Relaxed structures from a DFT study of interstitial F at the In core of the 30° Shockley partial in InP (F-43m)

They can include metastable forms and reference structures, such as a clean host or a free molecule. Learned potentials proposed many of the starting structures, and made any amorphous part.

The defect in the dipole's cell (FIn288P288, charge -1), relaxed in r2SCAN:
577
Lattice="22.3452 -20.4671 0.9988 21.172 20.4671 -0.9253 0 0 16.707" pbc="T T T"
P 13.007 9.792 -0.407
In 27.548 7.218 -0.254
P 27.508 9.776 -0.254
In 15.436 10.633 -0.276
In 29.906 10.639 -0.337
P 15.468 13.192 -0.251
P 17.891 6.387 -0.228
P 25.138 6.374 -0.195
In 20.31 7.226 -0.192
P 20.283 9.782 -0.207
In 22.697 10.629 -0.202
P 22.698 13.186 -0.162
In 17.891 14.046 -0.172
In 25.104 14.037 -0.197
In 25.208 3.818 -0.136
P 17.966 16.602 -0.078
P 25.13 16.593 -0.114
In 20.388 17.472 -0.056
In 15.859 0.441 0.034
In 22.936 0.412 0.022
P 13.522 -0.48 0.141
In 27.997 -2.977 0.233
In 13.547 -3.037 0.296
P 30.531 -7.225 0.391
P 32.979 -3.738 0.368
In 11.171 -6.564 0.489
In 32.952 -6.315 0.483
P 11.223 -4.047 0.497
P 8.733 -7.283 0.624
In 6.346 -3.001 0.74
In 35.424 -2.923 0.845
P 6.396 -0.438 0.873
In 4.061 0.472 0.994
P 42.968 -0.439 1.1
In 40.572 0.428 1.167
P 4.412 3.006 1.244
P 35.638 -0.397 1.271
In 6.861 3.836 1.305
P 6.925 6.392 1.422
In 35.936 3.87 1.54
P 9.976 -0.635 1.633
P 35.968 6.428 1.554
In 9.362 7.21 1.617
P 11.893 2.923 1.718
P 33.524 3.109 1.676
In 31.15 7.279 1.713
P 31.126 9.831 1.733
In 11.796 10.677 1.664
In 14.303 3.827 1.844
P 14.244 6.384 1.763
P 28.758 6.387 1.828
P 16.654 9.786 1.824
In 26.31 10.626 1.841
In 28.815 3.825 1.886
P 21.519 6.376 1.903
In 16.669 7.229 1.851
In 23.931 7.222 1.892
P 23.9 9.78 1.883
In 19.075 10.632 1.88
P 19.093 13.189 1.918
P 26.303 13.184 1.877
In 21.506 14.045 1.936
P 31.254 -0.455 1.97
P 19.18 2.974 1.953
P 26.414 2.969 1.954
In 21.594 3.82 1.97
P 21.568 16.603 2.028
In 23.977 17.47 2.001
P 24.169 -0.443 2.108
In 12.245 0.411 2.144
In 19.345 0.425 2.133
In 26.571 0.415 2.071
P 16.944 -0.429 2.184
P 19.528 -17.481 2.299
In 21.932 -16.62 2.25
P 22.014 -14.062 2.333
In 24.425 -13.21 2.34
In 21.992 -6.395 2.34
P 21.926 -3.84 2.262
In 17.1 -2.983 2.3
In 24.34 -2.994 2.269
In 33.515 0.637 2.31
In 17.197 -13.202 2.401
P 24.446 -10.651 2.372
P 17.198 -10.644 2.43
In 19.605 -9.8 2.378
In 26.866 -9.805 2.417
P 19.581 -7.241 2.359
P 26.856 -7.247 2.384
P 14.707 -3.849 2.41
P 29.232 -3.838 2.355
In 31.653 -2.947 2.392
In 14.75 -6.409 2.451
In 29.278 -6.393 2.459
In 9.962 -3.101 2.482
P 31.729 -10.683 2.561
In 12.371 -9.817 2.571
P 12.352 -7.265 2.611
P 34.165 -7.218 2.599
In 7.53 -6.432 2.717
In 36.6 -6.399 2.826
P 7.557 -3.88 2.777
In 7.827 0.432 2.804
P 36.662 -3.844 2.915
In 39.104 -3.001 3.017
P 2.98 -0.438 3.102
P 39.371 -0.456 3.234
In 0.591 0.437 3.161
In 36.984 0.408 3.346
P 8.137 2.932 3.378
P 37.073 2.977 3.619
In 10.593 3.728 3.745
P 10.586 6.311 3.728
In 34.778 7.273 3.652
In 32.37 3.973 3.778
P 32.345 6.508 3.803
In 13.002 7.216 3.834
P 13.006 9.788 3.772
In 29.924 10.663 3.83
In 27.547 7.233 3.914
P 27.522 9.793 3.918
In 15.432 10.638 3.902
P 15.456 13.199 3.929
P 15.524 2.97 3.969
P 30.017 2.97 3.957
In 17.952 3.817 4.027
In 25.22 3.821 4.042
P 17.886 6.374 3.951
P 25.141 6.378 3.976
In 20.307 7.222 3.987
P 20.285 9.78 3.97
In 22.701 10.632 3.976
P 22.714 13.193 4.014
In 17.882 14.04 4.008
In 25.124 14.051 3.98
In 30.122 0.394 4.101
P 22.814 2.97 4.064
P 17.948 16.595 4.107
P 25.191 16.614 4.062
In 20.366 17.466 4.126
P 27.729 -0.451 4.195
P 20.579 -0.439 4.207
In 15.659 0.424 4.236
In 22.974 0.418 4.189
P 23.14 -17.473 4.331
In 25.555 -16.61 4.339
In 20.718 -2.991 4.346
In 18.29 -16.641 4.396
P 25.632 -14.053 4.435
In 20.802 -13.213 4.426
P 23.207 -7.243 4.436
P 18.316 -3.842 4.381
P 25.562 -3.846 4.377
In 27.983 -2.991 4.418
P 13.22 -0.436 4.369
P 18.404 -14.073 4.466
In 28.055 -13.206 4.501
P 20.813 -10.651 4.465
P 28.093 -10.645 4.517
In 15.997 -9.808 4.532
In 23.224 -9.802 4.457
P 15.973 -7.251 4.522
In 18.374 -6.399 4.451
In 25.626 -6.401 4.461
P 32.992 -3.728 4.541
In 13.475 -2.989 4.478
P 13.594 -10.648 4.623
In 30.52 -9.793 4.629
P 30.534 -7.221 4.567
In 11.115 -6.365 4.678
In 32.954 -6.308 4.657
P 11.057 -3.769 4.691
P 8.728 -7.25 4.795
In 6.434 -2.998 4.909
In 35.465 -2.968 5.015
P 6.742 -0.437 4.998
In 4.296 0.43 5.137
In 33.593 0.605 5.1
P 42.889 -0.444 5.289
In 40.496 0.429 5.368
P 4.449 2.984 5.412
P 35.854 -0.48 5.472
In 6.885 3.819 5.463
P 6.936 6.381 5.584
P 36.008 6.48 5.697
P 33.52 3.036 5.802
In 35.883 3.928 5.8
In 9.366 7.209 5.786
In 11.796 10.679 5.839
P 11.841 2.887 5.925
P 14.229 6.361 5.945
In 31.116 7.31 5.897
P 31.123 9.854 5.907
In 14.273 3.796 6.032
P 28.739 6.387 5.993
In 16.657 7.217 6.026
P 16.649 9.777 5.997
In 26.312 10.618 6.017
P 19.188 2.974 6.127
P 26.424 2.972 6.132
In 21.602 3.82 6.144
In 28.833 3.824 6.053
P 21.524 6.375 6.079
In 23.938 7.219 6.068
P 23.902 9.776 6.06
In 19.072 10.627 6.056
P 19.094 13.185 6.092
P 26.298 13.174 6.06
In 21.509 14.044 6.107
P 31.463 -0.391 6.175
P 21.575 16.602 6.193
In 23.983 17.479 6.159
P 16.966 -0.438 6.281
P 24.149 -0.444 6.301
In 19.361 0.423 6.268
In 26.542 0.419 6.274
In 21.929 -16.616 6.423
P 21.925 -3.837 6.449
P 19.529 -17.481 6.46
P 22.004 -14.057 6.514
In 24.413 -13.199 6.52
P 24.447 -10.641 6.548
P 19.583 -7.233 6.544
In 21.993 -6.393 6.522
P 14.708 -3.86 6.536
P 29.255 -3.819 6.528
In 17.099 -2.992 6.456
In 24.339 -2.993 6.452
In 17.223 -13.184 6.561
P 17.208 -10.628 6.617
In 19.61 -9.79 6.56
In 26.868 -9.796 6.596
P 26.865 -7.237 6.561
In 14.754 -6.419 6.61
In 29.289 -6.378 6.635
In 31.677 -2.907 6.566
In 12.103 0.402 6.565
P 31.73 -10.684 6.735
In 12.388 -9.844 6.731
P 12.358 -7.286 6.702
P 34.161 -7.217 6.775
In 7.527 -6.452 6.909
In 9.927 -3.103 6.919
In 36.596 -6.399 7.018
P 7.527 -3.903 6.999
P 36.65 -3.846 7.127
In 39.094 -3.005 7.205
P 3.009 -0.426 7.189
In 7.683 0.448 7.231
In 0.611 0.438 7.277
P 39.332 -0.463 7.457
In 36.938 0.43 7.598
P 8.093 2.968 7.58
P 9.933 -0.628 7.743
P 37.168 2.955 7.768
In 10.562 3.747 7.942
In 32.486 3.956 7.942
F 34.757 4.785 7.866
P 10.576 6.325 7.907
In 34.763 7.131 7.861
P 13.006 9.791 7.947
P 32.281 6.51 7.972
In 12.997 7.22 8.01
In 29.911 10.638 8.016
P 15.554 2.975 8.142
P 30.055 3.028 8.132
P 17.893 6.387 8.126
In 27.551 7.214 8.099
P 20.285 9.782 8.147
P 27.513 9.773 8.099
In 15.435 10.632 8.079
P 15.468 13.191 8.105
In 30.19 0.487 8.205
P 22.81 2.967 8.243
In 17.968 3.836 8.197
In 25.221 3.815 8.217
P 25.139 6.372 8.158
In 20.313 7.226 8.162
In 22.699 10.628 8.152
P 22.699 13.185 8.192
In 17.892 14.041 8.185
In 25.105 14.035 8.157
P 25.131 16.591 8.24
P 27.795 -0.428 8.341
P 17.968 16.595 8.281
In 20.388 17.471 8.298
P 20.533 -0.433 8.392
In 15.858 0.441 8.387
In 22.94 0.413 8.376
P 23.143 -17.473 8.501
In 25.561 -16.613 8.499
In 20.7 -2.986 8.523
P 13.521 -0.481 8.494
In 18.356 -16.628 8.573
P 25.636 -14.056 8.6
In 20.791 -13.209 8.611
P 20.821 -10.647 8.641
In 23.231 -9.798 8.636
P 23.217 -7.239 8.612
In 18.357 -6.395 8.629
In 25.635 -6.391 8.637
P 18.293 -3.835 8.56
P 25.579 -3.835 8.552
In 13.547 -3.038 8.648
In 28 -2.971 8.586
P 18.39 -14.06 8.656
In 28.061 -13.219 8.668
P 28.093 -10.655 8.691
In 15.957 -9.813 8.708
P 15.953 -7.247 8.702
P 30.53 -7.227 8.744
P 32.976 -3.74 8.72
P 13.574 -10.694 8.805
In 30.518 -9.798 8.804
In 11.179 -6.574 8.841
In 32.95 -6.315 8.836
P 11.225 -4.055 8.85
P 8.736 -7.283 8.976
In 6.346 -3.005 9.093
In 35.419 -2.92 9.202
P 6.396 -0.441 9.227
In 4.062 0.471 9.348
P 42.968 -0.439 9.454
In 40.571 0.428 9.519
P 35.62 -0.396 9.63
P 4.411 3.006 9.6
In 6.861 3.836 9.659
In 35.867 3.944 9.774
P 6.925 6.392 9.775
P 9.977 -0.638 9.986
P 36.01 6.496 9.992
In 9.361 7.21 9.97
In 11.796 10.678 10.017
P 11.893 2.922 10.071
P 33.491 3.09 10.085
P 14.244 6.384 10.116
In 31.117 7.302 10.073
P 31.127 9.849 10.097
In 14.302 3.827 10.197
In 28.84 3.817 10.223
P 28.742 6.383 10.192
In 16.669 7.229 10.204
In 23.936 7.221 10.246
P 16.655 9.785 10.177
P 23.903 9.779 10.237
In 19.075 10.632 10.235
In 26.314 10.624 10.194
P 26.305 13.182 10.23
P 31.251 -0.459 10.329
P 19.181 2.975 10.306
P 26.43 2.971 10.309
In 21.596 3.82 10.32
P 21.522 6.376 10.257
P 19.094 13.188 10.275
In 21.507 14.045 10.29
In 26.58 0.418 10.419
P 21.568 16.603 10.383
In 23.977 17.469 10.355
P 16.944 -0.428 10.538
P 24.177 -0.439 10.461
In 12.245 0.41 10.497
In 19.345 0.425 10.486
In 21.942 -16.618 10.608
P 21.93 -3.834 10.616
In 24.344 -2.989 10.622
P 19.544 -17.481 10.657
P 22.01 -14.059 10.689
In 24.422 -13.209 10.694
P 24.447 -10.65 10.726
In 19.614 -9.786 10.73
P 19.587 -7.23 10.713
P 26.856 -7.247 10.738
In 21.997 -6.388 10.693
P 29.23 -3.84 10.708
In 17.1 -2.983 10.652
In 31.65 -2.948 10.745
In 33.501 0.639 10.697
In 17.223 -13.174 10.772
P 17.211 -10.62 10.781
In 26.866 -9.805 10.77
In 14.749 -6.411 10.8
In 29.278 -6.394 10.813
P 14.707 -3.85 10.763
In 9.963 -3.104 10.832
P 31.729 -10.683 10.915
In 12.386 -9.836 10.901
P 12.356 -7.277 10.964
P 34.164 -7.216 10.953
In 7.534 -6.437 11.071
P 7.559 -3.883 11.131
In 36.6 -6.396 11.181
In 7.827 0.431 11.157
P 36.66 -3.841 11.271
In 39.102 -2.999 11.369
P 2.98 -0.438 11.455
In 0.59 0.437 11.514
P 39.365 -0.452 11.585
In 36.977 0.412 11.694
P 8.137 2.932 11.731
P 37.072 2.988 11.879
In 10.594 3.728 12.099
P 10.586 6.311 12.081
In 34.775 7.29 12.053
P 13.007 9.789 12.125
In 32.37 3.98 12.169
P 32.343 6.515 12.15
In 13.002 7.217 12.187
In 29.924 10.664 12.192
P 15.524 2.97 12.322
P 30.019 2.97 12.324
P 17.886 6.374 12.304
P 25.141 6.379 12.336
In 20.307 7.222 12.34
In 27.546 7.234 12.277
P 20.286 9.779 12.324
P 27.522 9.793 12.276
In 15.433 10.639 12.255
In 22.701 10.632 12.328
P 15.457 13.2 12.282
In 25.125 14.051 12.332
P 22.812 2.97 12.416
In 17.952 3.817 12.379
In 25.218 3.821 12.387
P 22.715 13.193 12.367
In 17.881 14.046 12.363
P 25.191 16.614 12.415
P 27.73 -0.45 12.55
In 22.974 0.419 12.539
In 30.124 0.394 12.46
P 17.944 16.602 12.463
In 20.364 17.468 12.479
P 20.579 -0.438 12.559
In 15.659 0.424 12.589
P 23.14 -17.473 12.693
In 18.294 -16.635 12.743
In 25.555 -16.609 12.697
P 18.317 -3.84 12.734
P 25.564 -3.845 12.731
In 20.719 -2.99 12.699
P 13.22 -0.436 12.723
P 18.409 -14.068 12.838
P 25.633 -14.052 12.788
In 20.806 -13.211 12.789
P 20.815 -10.648 12.817
In 23.227 -9.8 12.811
P 23.209 -7.242 12.789
In 18.375 -6.396 12.804
In 25.627 -6.4 12.815
In 13.475 -2.989 12.83
In 27.984 -2.99 12.771
In 28.055 -13.205 12.854
P 28.094 -10.644 12.87
In 15.998 -9.803 12.881
P 15.973 -7.247 12.874
P 30.535 -7.219 12.921
P 32.992 -3.724 12.895
P 13.592 -10.635 12.987
In 30.521 -9.791 12.983
In 11.115 -6.364 13.023
In 32.955 -6.304 13.011
P 11.057 -3.768 13.043
P 8.729 -7.249 13.155
In 6.434 -2.998 13.261
In 35.463 -2.958 13.369
P 6.742 -0.438 13.351
In 4.296 0.43 13.49
In 33.597 0.642 13.49
P 42.885 -0.441 13.642
In 40.492 0.433 13.717
P 35.856 -0.466 13.83
P 4.45 2.984 13.767
In 6.886 3.82 13.817
P 6.937 6.382 13.937
In 35.959 3.883 14.01
P 35.977 6.437 14.113
In 9.367 7.21 14.139
P 33.567 3.096 14.217
In 11.797 10.68 14.192
P 11.841 2.888 14.278
P 14.229 6.361 14.298
In 31.141 7.292 14.254
P 16.65 9.777 14.35
P 31.123 9.84 14.271
In 14.273 3.796 14.385
In 28.805 3.831 14.387
P 21.521 6.374 14.433
P 28.752 6.392 14.357
In 16.657 7.217 14.379
In 23.933 7.22 14.423
P 23.9 9.777 14.414
In 19.071 10.628 14.408
In 26.309 10.62 14.37
P 19.094 13.186 14.444
P 26.297 13.176 14.414
P 31.465 -0.381 14.539
P 19.187 2.974 14.479
P 26.407 2.97 14.486
In 21.599 3.819 14.495
In 21.509 14.046 14.46
P 21.574 16.604 14.546
In 23.983 17.48 14.511
P 16.966 -0.438 14.634
In 19.361 0.423 14.621
In 26.533 0.416 14.621
P 24.142 -0.447 14.653
P 19.51 -17.477 14.822
In 21.918 -16.616 14.781
P 21.923 -3.841 14.802
In 17.1 -2.991 14.809
In 24.336 -2.996 14.804
P 22.01 -14.058 14.871
In 17.205 -13.197 14.928
In 24.419 -13.199 14.875
P 24.448 -10.641 14.903
In 19.607 -9.798 14.91
P 19.579 -7.239 14.897
P 26.867 -7.235 14.915
In 21.99 -6.397 14.874
P 14.708 -3.857 14.89
P 29.259 -3.814 14.882
In 31.682 -2.902 14.923
In 12.103 0.403 14.918
P 17.2 -10.639 14.967
In 26.869 -9.795 14.95
In 14.756 -6.415 14.961
In 29.291 -6.375 14.989
P 31.731 -10.683 15.088
In 12.369 -9.817 15.065
P 12.354 -7.268 15.058
P 34.162 -7.215 15.129
In 7.525 -6.448 15.263
In 9.926 -3.101 15.271
In 36.597 -6.398 15.369
P 7.527 -3.9 15.354
P 36.65 -3.844 15.475
P 3.008 -0.425 15.542
In 39.088 -2.988 15.559
In 0.61 0.438 15.629
In 7.683 0.45 15.584
P 39.322 -0.44 15.811
P 8.094 2.969 15.933
In 36.93 0.459 15.951
P 9.933 -0.626 16.097
P 37.096 3.012 16.112
In 34.759 7.273 16.201
In 10.563 3.747 16.295
In 32.369 3.893 16.302
P 10.577 6.326 16.26
P 32.348 6.452 16.319
In 12.998 7.22 16.363
P 15.554 2.976 16.495
P 29.993 3.003 16.483
In 30.167 0.455 16.561
P 22.802 2.965 16.597
In 17.968 3.836 16.551
P 20.53 -0.435 16.746
P 27.774 -0.435 16.695
P 23.139 -17.473 16.854
In 18.326 -16.624 16.933
In 25.56 -16.613 16.853
P 18.292 -3.836 16.913
P 25.575 -3.838 16.905
In 20.699 -2.988 16.877
P 18.395 -14.061 17.008
P 25.64 -14.056 16.954
In 20.798 -13.209 16.964
In 28.065 -13.219 17.021
P 28.095 -10.654 17.044
P 20.818 -10.648 16.995
In 23.229 -9.8 16.99
P 23.214 -7.241 16.966
In 18.359 -6.395 16.983
In 25.632 -6.394 16.991
In 15.98 -9.803 17.061
P 15.952 -7.242 17.056
P 13.568 -10.631 17.158
In 30.52 -9.797 17.157
